DFT results

Compound  Symmetry  System  Functional  Remark  Result
amorphous Zr2Al2O7  -  reaction Zr-O + H2O → Zr-OH + H-O of one molecule with one Zr-O bond, lowest found in a search over such bonds  r2SCAN on r2SCAN+rVV10 geometries  the same calculation in r2SCAN+rVV10 missed its lab check on reaction energies; a learned potential made the glass; the search is unsure in glasses with a metal  reaction energy relative to the gas-phase molecule and the pristine glass (negative = exothermic) -0.70 eV
the reaction MoO(C6H6)* → Mo(C6H6)* + O* on Mo(111)  -  -  r2SCAN+rVV10//rev-vdW-DF2  this method puts whole depositions too far uphill  energy change of the surface reaction, each species adsorbed on its own 0.01 eV
Al vacancy on Al-terminated L12 Al3Sc(210)  -  bulk-truncated surface, most stable termination  r2SCAN meta-GGA  not checked against measurements; its lowest form is 2 × Al vacancy plus Al adatom; a lower path may exist; a lower form of the defect may exist; uses lower magnetic states in which it wasn't relaxed; this ideal face wouldn't be stable in equilibrium  Vineyard frequency prefactor, [001] crossing hop 61 THz; magnitude of the imaginary frequency at the saddle point, across [001] 3.7 THz
amorphous In-Ga oxide (In:Ga = 2:1)  -  In atom (neighbours O at 2.15, 2.16, 2.19, 2.20 and 2.32 Å; nearest metal In at 3.09 Å; 2.14 Å from the defect) with the most spin in its sphere at an O vacancy (charge +1; the missing O was bonded to 4 In; nearest metals In at 2.1 Å, In at 2.2 Å, In at 2.3 Å, In at 2.7 Å and Ga at 3.6 Å)  HSE06 on r2SCAN geometries  not checked against measurements; a learned potential made the glass; this method's Ga and In couplings were 30 to 70% too small in two measured radicals; the isotropic part lacks core polarization; this form is never the stable one in HSE06  a_iso(¹¹⁵In) 2049 MHz; weakest principal hyperfine coupling to the indium-115 nucleus 1975 MHz; ¹¹⁵In hyperfine interaction along the principal axis of second-strongest coupling 1978 MHz; ¹¹⁵In A-tensor principal value (largest by absolute value) 2193 MHz
bare W(110) vs. amorphous Si3N4, NH2 and NH densities 4.3 and 4.3 nm⁻²  -  initial uptake of HfI4 after the inhibitor 3-hexyne (100 Pa; a layer with a one-molecule gap in each cell wherever it stays), P_prec = 10 Pa  transition-state theory on rev-vdW-DF2//r2SCAN+rVV10 (no better than guessing on published processes)  this method missed its lab check on sticking probabilities; first steps on ideal surfaces, not a film's selectivity; one patch of a glass that a learned potential made; the slab has a lower form; this approach missed its lab check on selectivity; uptake on Si3N4 may be too high; uptake on W(110) may be too high  log10(R_W(110)/R_Si3N4) for uptake at 150 °C 0.0; log10(R_W(110)/R_Si3N4) for uptake at 250 °C 0.0
ZB indium phosphide  -  P_{i} center, charge +2, spin 1/2, about C3v symmetry, nucleus: In with 4 P at 2.55 to 2.57 Å, 5.76 Å from the atom with the most spin  r2SCAN on HSE06 geometries  this charge is never the stable one  local spin population from Voronoi analysis 0.011 electrons
Co4/Al(111)  -  without surface reaction  RPBE  the same calculation in r2SCAN+rVV10 missed its lab check; a larger cell may hold a lower, longer shape; rests on an intact structure that is metastable against reacting with the surface  energy of the heaped or upright form less the flat-lying form 0.47 eV
splitting of SiI3N(CH3)2* into N(CH3)2* and SiI3* on the TaSi2(10-12) surface with silicon as the outermost layer  -  -  RPBE//rev-vdW-DF2  only an estimate, as no saddle converged; further bonds break past the saddle  E_a,app (from the gas-phase reactant) 0.77 eV
Si2Cl6 on an initially clean TiO2(101) surface, anatase polymorph  -  intact molecule, surface coverage 0.86 nm^-2  rev-vdW-DF2//r2SCAN+rVV10  not checked against measurements; at best metastable, as a reacted form is lower in r2SCAN+rVV10  adsorption energy, defined as E(adsorbate/surface) − E(surface) − E(free adsorbate) -0.65 eV
pair of neutral Cr and Cu atoms in vacuum  -  zero of energy at infinitely separated atoms, lowest electronic state obtained  scalar-relativistic PBE0  not checked against measurements  interaction energy at a separation of 0.25 Å 7554.6 eV; interaction energy at a separation of 0.3 Å 4873.8 eV; interaction energy at a separation of 0.35 Å 3321.5 eV; interaction energy at a separation of 0.4 Å 2362.7 eV; interaction energy at a separation of 0.45 Å 1644.5 eV; interaction energy at a separation of 0.5 Å 1149.2 eV
gas-phase dissociation Si(OMe)3(StBu) → Si(OMe)2(StBu) + OCH3  -  -  ωB97M-V//ωB97X-D3(BJ)  not checked against measurements  energy required to break the bond at T = 0 K 5.21 eV
wurtzite AlN with Ga on 83.3% of the cation sites  -  stress-free, one quasi-random Ga40Al8N48 cell, single domain  HSE06 hybrid DFT  not checked against measurements  piezoelectric tensor element e33 0.87 C/m²; piezoelectric tensor element e31 -0.44 C/m²; piezoelectric tensor element e15 -0.31 C/m²; thin-film piezoelectric stress constant e31,f (clamped) -0.66 C/m²
tetragonal (P42/nmc) ZrO2 doped with 6.25 at.% Ce (cation basis)  -  -2% biaxial strain relative to the polar phase's (001) plane, lowest-energy orientation for this phase, one Zr30Ce2O64 SQS cell  r2SCAN meta-GGA  the same calculation in r2SCAN+rVV10 missed its lab check  ε_r^S (static, mean) 41.6; static ε^S_33 in the film frame, with the fourfold axis in the film plane 56.3; smallest principal component of the clamped static dielectric tensor 19.6; intermediate principal value of the clamped static dielectric tensor 49.0; largest eigenvalue of the static dielectric tensor at fixed strain 56.3
dissociation of NbOCl2 into NbOCl and Cl in the gas phase  -  -  B2GP-PLYP-D3(BJ)//ωB97X-D3(BJ)  not checked against measurements  energy required to break the bond at T = 0 K 4.90 eV
a-Al2O3 (7.2 OH/nm²)  -  reaction iPrOH → OiPr* + H* (by O-H scission; iPrOH = isopropanol), lateral cell area 1.11 nm², under 10 Pa of gas  transition-state theory on optB88-vdW//r2SCAN+rVV10  r2SCAN+rVV10 missed its lab check on sticking probabilities; one patch of a glass that a learned potential made; the product can fall back, so it assumes a further step that takes 1 s; the product is barely a minimum; the slab has a lower form; with estimated vibrations  log10 of the net turnover frequency in s⁻¹ at 150 °C, neglecting competing reactions -6.6; log10 of the net turnover frequency in s⁻¹ at 250 °C, neglecting competing reactions -7.3; log10 of the net turnover frequency in s⁻¹ at 350 °C, neglecting competing reactions -8.3; log10 of the net turnover frequency in s⁻¹ at 450 °C, neglecting competing reactions -9.1
Al substituting for W in amorphous W64B20N16  -  arithmetic mean over sites  r2SCAN meta-GGA  not checked against measurements; a learned potential made the glass  substitution energy relative to bulk Al and bulk W 0.09 eV
amorphous oxide of Ga and Zn in the atomic ratio 1:5  -  Zn atom (bonded to 4 O; 3.51 Å from the defect) at an O vacancy holding two H (charge +2; as one H on metal and a hydroxyl; the missing O was bonded to 4 Zn; nearest metals Zn at 2.1 Å, Zn at 2.2 Å, Zn at 2.3 Å, Zn at 2.8 Å and Zn at 3.7 Å)  r2SCAN meta-GGA  not checked against measurements; a learned potential made the glass; without the cell's charged background, about 0.2 eV higher per unit of positive charge; with the core hole its sign may differ  Zn 1s XPS binding energy shift (initial-state approximation) referenced to the mean of all Zn sites in the defect-free film -0.35 eV; Zn 1s binding energy shift in the initial-state approximation, relative to the same atom without the defect 0.49 eV
amorphous InGaZnO4 of low density (4.75 g/cm³)  -  O atom (bonded to 1 In, 1 Ga and 1 Zn; 3.28 Å from the defect) at interstitial H (charge +1; as a hydroxyl; nearest metals In at 2.8 Å, In at 2.8 Å, Ga at 2.8 Å, In at 2.9 Å and Ga at 2.9 Å)  HSE06 on r2SCAN geometries  such values missed their lab check; a learned potential made the glass  ¹⁷O C_Q 3.97 MHz
(La, Al) co-substituted perovskite SrTiO3 (1 La on Sr sites and 1 Al on Ti sites per 4 formula units)  -  lowest-energy configuration found, (001) film under -2% biaxial strain, space group P2, pseudocubic axes with a ≤ b  PBEsol on r2SCAN+rVV10 geometries  this method missed its lab check; for one orientation of the dopants  ε_∞,aa 5.68; electronic dielectric constant ε_∞ along b 5.81; c-axis electronic dielectric constant 5.65
ZnF2(110)  -  reaction Zn* + 2 F* + CH4(g) → Zn vacancy + ZnF(CH3)(g) + HF(g) at a top Zn atom (originally bonded to 5 F), 1.65 nm² cell  rev-vdW-DF2//r2SCAN+rVV10  r2SCAN+rVV10 missed its lab check on which materials etch  net reaction energy per atom removed 3.64 eV
In-Ga-Zn oxide (amorphous, 4:2:3 metal atomic ratio)  -  O atom (bonded to 3 In; 3.46 Å from the defect) at interstitial H (charge +1; as a hydroxyl; nearest metals Zn at 2.3 Å, Zn at 2.4 Å, In at 2.7 Å, In at 2.8 Å and Ga at 2.9 Å)  HSE06 on r2SCAN geometries  such values missed their lab check; a learned potential made the glass; the structure isn't a minimum in HSE06; includes a lasting rearrangement of the glass  ¹⁷O C_Q 6.74 MHz
Rh2CaGe2  I4/mmm, #139  (111) single crystal, in-plane transport perpendicular to [1-10], fully diffuse surface scattering (p = 0)  r2SCAN + a Boltzmann size-effect model  not checked against measurements; its bulk resistivity comes from a calculation that missed its lab check  resistivity of a 5 nm wide square wire at 295 K 34.5 μΩ-cm; resistivity of a 10 nm wide square wire at 295 K 21.7 μΩ-cm; resistivity of a 20 nm wide square wire at 295 K 15.3 μΩ-cm
N dangling bond (backed by three Ga) with added H near the interface of SiO2 on the polar faces of GaN  -  1.1 Å from the SiO2/N-face GaN(000-1) interface (interface 2), on the GaN side  HISS  one site in one model; a lower structure may be missing; not checked against measurements  passivation energy ΔE_pass w.r.t. molecular H2 at E_F − E_VBM = E_g/2 in GaN (< 0 if exothermic) -2.75 eV
a-Al2O3/a-SiO2 interface with a nearby oxygen vacancy  -  interface 2, depth 4.5 Å into a-SiO2, 2 silicon neighbors  HISS  one site in one model; not converged with the cell's size; the same calculation in HSE06 missed its lab check  ε(+2/0) − E_VBM, a-Al2O3 3.68 eV